First-principles data

Formula & Space group & System & Theory & Result \\
\hline
trigonal CoCd$_5$O$_6$ & P3m1 & - & DFT-LDA & density of states within about 0.4 eV of the Fermi level 0.302 states/eV per atom; spin polarisation near the Fermi level -86.63 %; largest spin moment on one atom 2.386 μB \\
monoclinic Ni$_4$B$_3$ & - & +2% biaxial strain in the (001) plane, other dimensions held & DFT-LDA & density of states within about 0.4 eV of the Fermi level 0.432 states/eV per atom; energy relative to the unstrained cell 12.49 meV/atom; mean in-plane stress, positive in tension 11.87 GPa \\